First-principles data

[PBEsol] 4H-SiC in P63mc, Pt on Si's site, 4H polytype, hexagonal (h) Si site, charge +2 (remark: from a small supercell, whose images affect the defect strongly): distance from Pt to C (the 3 nearest C) = 1.99 Å, stretching force constant between Pt and C (the 3 nearest C) = 10.2 eV/Å², distance from Pt to C (the 4th nearest C) = 2.01 Å, stretching force constant between Pt and C (the 4th nearest C) = 9.6 eV/Å²